Calculations on Sb on C's site in W2C in P-31m (the lowest of the inequivalent sites) with r²SCAN yield a partial charge on antimony from Bader analysis of -0.21 e, a Sb site moment, m(Sb) of 0 Bohr magnetons, a relaxation volume ΔV_rel of 18.7 Å^3 and a minimum Sb-W distance of 2.44 Å.

Calculations on a shorted capacitor of tetragonal (P4mm) BaTiO3 (001) between Ru(0001) electrodes (11 cation planes thick, ending in BaO, hcp Ru strained to fit the film, single domain, planes counted from the interface that the polarization points away from) with r²SCAN+rVV10 (remark: not checked against measurements; an interface reacted) yield an out-of-plane polar off-centering of cations relative to anions in cation plane 1 of 0.64 Å, an out-of-plane polar off-centering of cations relative to anions in cation plane 2 of 0.20 Å, an out-of-plane polar off-centering of cations relative to anions in cation plane 3 of 0.13 Å, an out-of-plane polar off-centering of cations relative to anions in cation plane 4 of 0.15 Å, an out-of-plane polar off-centering of cations relative to anions in cation plane 5 of 0.14 Å and an out-of-plane polar off-centering of cations relative to anions in cation plane 6 of 0.15 Å.

Calculations on an O atom (bonded to 3 Ga; to 1 In and 2 Ga without the defect; 3.83 Å from the defect) at an O vacancy holding one H (charge -1; as H on metal; the missing O was bonded to 1 In and 2 Ga; nearest metals In at 1.8 Å, Ga at 2.0 Å, Ga at 2.2 Å, Ga at 3.3 Å and Ga at 3.5 Å) in In-Ga-O in the amorphous phase (In:Ga at. ratio 1:5) with HSE06 on r²SCAN geometries (remark: such values missed their lab check; a learned potential made the glass; metals trap two of the electrons, and in HSE06 such forms are almost never as stable as charge +1) yield a ¹⁷O C_Q of 5.67 MHz.

With HSE, we obtain for a Si vacancy near the SiO₂/SiC (4H) interface on the polar faces, structure model 3 (3.2 Å into the 4H-SiC from interface 1, the Si face, (0001), of 4H-SiC against SiO2, at a site bonded to 4 C, Fermi level at the VBM of 4H-SiC, against Si) (remark: one site in one model; not checked against measurements) a ΔHf (q = -1) of 9.15 eV, a ΔHf (q = -2) of 11.12 eV, a ΔHf (q = -3) of 13.92 eV and a ΔHf (q = -4) of 17.22 eV.